We ran r2SCAN on Co2NiSi6 (Fmmm) and found that its DOS near EF (about ±0.4 eV) is 0.247 states/eV per atom.
We ran LDA on VMo2NbO8 (Pmmm) (at 12 GPa) (remark: doubtful) and found that its DOS near EF (about ±0.4 eV) is 0.551 states/eV per atom.
When C14 ZrMn2 is calculated with PBE, the DOS near EF (about ±0.4 eV) is 1.252 states/eV per atom, the spin polarisation of the electronic states near the Fermi level is 14.10 % and the largest single-site spin moment (m_max) is 0.983 μ_B.
We ran LDA on CrNO4 (Cmcm) and found that its DOS near EF (about ±0.4 eV) is 0.355 states/eV per atom, its spin polarisation of the electronic states near the Fermi level is 65.61 % and its largest single-site spin moment (m_max) is 0.955 μ_B.
When spinel NiIn2O4 is calculated with r2SCAN, the DOS near EF (about ±0.4 eV) is 0.456 states/eV per atom, the spin polarisation of the electronic states near the Fermi level is -98.94 % and the largest single-site spin moment (m_max) is 1.607 μ_B.
When PdSe (P42/m) is calculated with PBEsol, the DOS near EF (about ±0.4 eV) is 0.215 states/eV per atom, the modulus of rigidity (Hill average) is 21.49 GPa, the aggregate Young's modulus Y (VRH) is 60.58 GPa, the C11 is 144.6 GPa, the C12 is 92.50 GPa and the C13 is 90.63 GPa.
When monoclinic SnGeGaSb3Te8 (Pm, No. 6) is calculated with LDA, the DOS near EF (about ±0.4 eV) is 0.407 states/eV per atom.
When NbMo3N4 (P-6m2) (+1% biaxial strain in the (0001) plane) is calculated with r2SCAN (remark: doubtful: the average over energy may be far from the value at the Fermi level itself, and can even change the other way), the DOS near EF (about ±0.4 eV) is 0.447 states/eV per atom.
When Ti3C2Si MAX phase (+0.8% biaxial strain in the (0001) plane) is calculated with PBE, the DOS near EF (about ±0.4 eV) is 0.306 states/eV per atom.
When hexagonal tungsten triselenide (P6/mmm, No. 191) is calculated with r2SCAN, the DOS near EF (about ±0.4 eV) is 0.671 states/eV per atom.
When hexagonal TaW2N3 (P-62c, No. 190) (+2.4% biaxial strain in the (0001) plane) is calculated with PBEsol, the DOS near EF (about ±0.4 eV) is 0.465 states/eV per atom, the strain energy is 26.23 meV per atom and the average of the two in-plane principal stresses (tension taken as positive) is 16.57 GPa.
We ran PBE on monoclinic Ti4CrMoN6 (C2/m, No. 12) (+3.6% uniaxial strain along [100]) and found that its DOS near EF (about ±0.4 eV) is 0.454 states/eV per atom, its spin polarisation of the electronic states near the Fermi level is 4.39 % and its largest single-site spin moment (m_max) is 2.247 μ_B.
When trigonal Ta3Mo3C4 (P3m1, No. 156) (+1.6% biaxial strain in the (0001) plane) is calculated with LDA, the DOS near EF (about ±0.4 eV) is 0.479 states/eV per atom.
When Ti3Rh5 (Pbam) is calculated with PBE, the DOS near EF (about ±0.4 eV) is 0.541 states/eV per atom.
When orthorhombic ZrVP (Pnma, No. 62) (-1.5% biaxial strain in the (100) plane, other dimensions held) is calculated with PBE, the DOS near EF (about ±0.4 eV) is 0.491 states/eV per atom.
We ran PBE on tetragonal MnFeSb (P4/nmm, No. 129) and found that its DOS near EF (about ±0.4 eV) is 0.823 states/eV per atom and its largest single-site spin moment (m_max) is 3.079 μ_B.